First-principles data

## monoclinic Ru₂CuAl₆ in C2/m, no. 12, at 10 GPa
r2SCAN results
lattice constant a: 8.808 Å
lattice constant b: 3.079 Å
lattice constant c: 9.219 Å
density: 6.056 g/cm³
mean distance to the nearest neighbour: 2.528 Å
shortest distance from Ru to its first shell of neighbours: 2.533 Å

## orthorhombic V₃ReS₆Se₂ in Imm2, no. 44
PBEsol+DMFT results
largest lasting moment of a d shell in the paramagnet: 0.527 μB
largest instantaneous moment of a d shell: 1.848 μB
mass enhancement of the quasiparticles: 1.501